Calculated properties

Formula, Space group, observed, Functional, Remark, Result
NbMo₂CrO₆, R3, -, r2SCAN, doubtful, D_calc 6.675 g cm⁻³; average distance from each atom to its closest neighbor 2.016 Å; a-axis lattice constant 4.871 Å; unit cell dimension c 15.72 Å; average Nb-site bond length (6 nearest neighbors) 2.145 Å
HfPtPdZn, I4̄m2, -, r2SCAN, -, D_calc 14.28 g cm⁻³; average distance from each atom to its closest neighbor 2.793 Å; a-axis lattice constant 4.073 Å; unit cell dimension c 7.643 Å; average Zn-site bond length (12 nearest neighbors) 2.822 Å
PtGeS, Pca2₁, -, r2SCAN, -, D_calc 9.695 g cm⁻³; average distance from each atom to its closest neighbor 2.370 Å; a-axis lattice constant 5.896 Å; lattice parameter b 5.936 Å; unit cell dimension c 5.868 Å; average Ge-site bond length (4 nearest neighbors) 2.426 Å
B2 TiAl, Pm3̄m, TiAl (P4/mmm): density = 3.91 g/cm³, r2SCAN, -, D_calc 3.895 g cm⁻³; average distance from each atom to its closest neighbor 2.747 Å; a-axis lattice constant 3.172 Å; average Ti-site bond length (8 nearest neighbors) 2.747 Å
Nb2Ru3, I4/mmm, -, r2SCAN, -, D_calc 10.39 g cm⁻³; average distance from each atom to its closest neighbor 2.626 Å; average distance between Nb and its 8 nearest neighbours 2.686 Å
RbH₂I, Pmmn, -, r2SCAN, -, D_calc 2.752 g cm⁻³; average distance from each atom to its closest neighbor 2.153 Å; a-axis lattice constant 5.087 Å; lattice parameter b 5.277 Å; unit cell dimension c 9.637 Å; average Rb-site bond length (14 nearest neighbors) 3.941 Å
KSr2Nb3O10, P4/mmm, -, r2SCAN, -, D_calc 4.638 g cm⁻³; average distance from each atom to its closest neighbor 2.077 Å; a-axis lattice constant 3.926 Å; unit cell dimension c 15.17 Å; average K-site bond length (8 nearest neighbors) 3.129 Å
Cs₂KAt₃, P3̄m1, -, r2SCAN, -, D_calc 4.484 g cm⁻³; average distance from each atom to its closest neighbor 3.826 Å; a-axis lattice constant 5.446 Å; unit cell dimension c 13.48 Å; average Cs-site bond length (6 nearest neighbors) 3.951 Å
Pd7Cu, Fm-3m, -, r2SCAN, -, D_calc 11.54 g cm⁻³; average distance from each atom to its closest neighbor 2.740 Å; a-axis lattice constant 7.749 Å; average Pd-site bond length (12 nearest neighbors) 2.740 Å
Sr₂YAgTe₄, P2/m, -, r2SCAN, -, D_calc 5.501 g cm⁻³; average distance from each atom to its closest neighbor 3.156 Å; a-axis lattice constant 7.855 Å; lattice parameter b 4.552 Å; unit cell dimension c 7.919 Å; conventional unit cell angle β 109.8 deg
Zn₇STe₆, R3̄m, -, r2SCAN, -, D_calc 6.649 g cm⁻³; average distance from each atom to its closest neighbor 2.795 Å; a-axis lattice constant 3.959 Å; unit cell dimension c 69.30 Å; average Zn-site bond length (6 nearest neighbors) 2.821 Å
Ga2S3, R-3, Ga2S3 (Cc): density = 3.65 g/cm³ (298 K), r2SCAN, -, D_calc 4.176 g cm⁻³; average distance from each atom to its closest neighbor 2.418 Å; a-axis lattice constant 6.113 Å; unit cell dimension c 17.38 Å; average Ga-site bond length (6 nearest neighbors) 2.462 Å
Cu₂Ge₃O₈, C2/m, -, HSE06, not the ground state, D_calc 5.866 g cm⁻³; average distance from each atom to its closest neighbor 1.885 Å; a-axis lattice constant 9.816 Å; lattice parameter b 5.627 Å; unit cell dimension c 4.943 Å; average distance between Cu and its 5 nearest neighbours 2.038 Å
ordered Sn₀.₆₂₅Si₀.₃₇₅, P4̄3m, -, r2SCAN, -, D_calc 4.838 g cm⁻³; average distance from each atom to its closest neighbor 2.647 Å; a-axis lattice constant 6.150 Å; average Sn-site bond length (4 nearest neighbors) 2.685 Å
InTaO₄, Pnc2, -, r2SCAN, -, D_calc 8.226 g cm⁻³; average distance from each atom to its closest neighbor 1.950 Å; a-axis lattice constant 5.237 Å; lattice parameter b 4.804 Å; unit cell dimension c 5.773 Å; average Ta-site bond length (4 nearest neighbors) 1.923 Å
MnV₃P₂, I4mm, -, r2SCAN, -, D_calc 5.793 g cm⁻³; average distance from each atom to its closest neighbor 2.393 Å; a-axis lattice constant 3.478 Å; unit cell dimension c 12.78 Å; average Mn-site bond length (5 nearest neighbors) 2.482 Å